First-principles data

- monoclinic CsK(ClO4)2 [P21/m]: r2SCANh net magnetic moment μ 0.00 μB/atom
- orthorhombic Sc2Nb3Si3 [Cmcm]: r²SCAN net magnetic moment μ 0.00 μB/atom